Calculated properties

r²SCAN run on Y3PtCu3 (space group Imm2) finished: volume-normalised absorption cross-section of a small spherical particle in water over 400–700 nm = 24 μm²/μm³, volume-normalised absorption cross-section of a small spherical particle in water over 700–1350 nm = 4.8 μm²/μm³